{"compound": "trigonal Mg-Pt-Ag compound Mg6Pt2Ag", "space_group": "P-3m1", "system": "(10-10) surface, t_film = 8.0 Å", "method": "r²SCAN", "surface formation energy [J m-2]": 1.10}
{"compound": "tetragonal Ru-Au-Al compound Ru4AuAl5", "space_group": "P4/mmm", "system": "(110) surface, t_film = 4.3 Å", "method": "PBEsol", "surface formation energy [J m-2]": 2.25}
{"compound": "hexagonal Mo-Ru-Ni compound Mo3Ru2Ni", "space_group": "P-6m2", "system": "(11-20) surface, t_film = 4.1 Å", "method": "HISS", "remark": "doubtful: it includes the strain energy of another functional's geometry", "surface formation energy [J m-2]": 2.73}
{"compound": "orthorhombic BaNb2O6 (barium niobium oxide)", "space_group": "Pbam", "system": "(100) surface, t_film = 6.1 Å", "method": "MACE-MPA-0+D3(BJ) (machine-learned potential)", "surface formation energy [J m-2]": 0.94}
{"compound": "tetragonal Y3Te2Se", "space_group": "I4/mmm", "system": "(110) surface, t_film = 11.8 Å", "method": "r²SCAN", "surface formation energy [J m-2]": 0.36}
{"compound": "BaAlSnH", "space_group": "P3m1", "system": "(11-20) surface, 4.6 Å film", "method": "HSE06", "surface formation energy [J m-2]": 0.73}
{"compound": "monoclinic Cs2BaCd2Te4 (cesium barium cadmium telluride)", "space_group": "C2/m", "system": "(010) surface, t_film = 4.7 Å", "method": "PET-OMat-S (machine-learned potential)", "surface formation energy [J m-2]": 0.18}
{"compound": "rhombohedral ScO (scandium oxide)", "space_group": "R-3m", "system": "(11-20) surface, t_film = 13.1 Å", "method": "r²SCAN+D3(BJ)", "surface formation energy [J m-2]": 1.43}
{"compound": "Rb5ClI4", "space_group": "Immm", "system": "(001) surface, 12.7 Å film", "method": "PBEsol", "surface formation energy [J m-2]": 0.19}
{"compound": "rhombohedral Nb-Mo compound Nb2Mo3", "space_group": "R-3m", "system": "(11-20) surface, t_film = 9.0 Å", "method": "PBEsol", "surface formation energy [J m-2]": 2.87}
{"compound": "orthorhombic TlFeBr3 (thallium iron bromide)", "space_group": "Pnma", "system": "(010) surface, t_film = 7.6 Å", "method": "HSE06", "remark": "doubtful: it includes the strain energy of another functional's geometry", "surface formation energy [J m-2]": 0.06}
{"compound": "NbRuRhAl", "space_group": "P4mm", "system": "(110) surface, 4.2 Å film", "method": "r²SCAN+SOC", "remark": "doubtful: it includes the strain energy of another functional's geometry", "surface formation energy [J m-2]": 2.15}
{"compound": "tetragonal Pd-Au-Sn compound Pd4Au3Sn", "space_group": "I4/mmm", "system": "(100) surface, t_film = 4.2 Å", "method": "r²SCAN", "surface formation energy [J m-2]": 1.25}
{"compound": "rhombohedral ordered Mg0.5Cd0.5Se", "space_group": "R-3m", "system": "(11-20) surface, t_film = 3.9 Å", "method": "LDA", "remark": "doubtful: it includes the strain energy of another functional's geometry", "surface formation energy [J m-2]": 0.55}
{"compound": "orthorhombic CoTeO3", "space_group": "Pnma", "system": "(100) surface, t_film = 12.0 Å", "method": "HSE06", "remark": "not the ground state", "surface formation energy [J m-2]": 0.44}
{"compound": "tetragonal Sr-Ti-Ir compound SrTiIr", "space_group": "P4/nmm", "system": "(100) surface, t_film = 10.7 Å", "method": "LDA", "remark": "doubtful: it includes the strain energy of another functional's geometry", "surface formation energy [J m-2]": 1.49}
{"compound": "orthorhombic Ca2Cu3O5 (calcium copper oxide)", "space_group": "Cmmm", "system": "(100) surface, t_film = 3.8 Å", "method": "r²SCAN", "surface formation energy [J m-2]": 1.27}
{"compound": "tetragonal YNiZnSi2 (yttrium nickel zinc silicide)", "space_group": "I-4m2", "system": "(100) surface, t_film = 3.9 Å", "method": "PBEsol", "surface formation energy [J m-2]": 1.68}
{"compound": "hexagonal ZrPtSi (zirconium platinum silicide)", "space_group": "P-62m", "system": "(10-10) surface, t_film = 3.8 Å", "method": "PET-MAD-S 1.6+D3(BJ) (machine-learned potential)", "surface formation energy [J m-2]": 2.46}
{"compound": "monoclinic KICl2", "space_group": "C2/c", "system": "(001) surface, t_film = 4.3 Å", "method": "SG4", "surface formation energy [J m-2]": 0.05}
{"compound": "monoclinic Ru-Co-Ni compound RuCoNi", "space_group": "C2/m", "system": "(100) surface, t_film = 5.2 Å", "method": "MACE-MPA-0 (machine-learned potential)", "surface formation energy [J m-2]": 2.48}
{"compound": "orthorhombic LaLu2AlO6 (lanthanum lutetium aluminum oxide)", "space_group": "Pmn2_1", "system": "(010) surface, t_film = 11.1 Å", "method": "SevenNet-0 (machine-learned potential)", "surface formation energy [J m-2]": 0.64}
{"compound": "UHg2", "space_group": "P6/mmm", "system": "(10-10) surface, 13.2 Å film", "method": "LDA", "surface formation energy [J m-2]": 1.30}
{"compound": "Ca3SnSe4", "space_group": "P4/mmm", "system": "(110) surface, 14.7 Å film", "method": "HSE06", "surface formation energy [J m-2]": 0.35}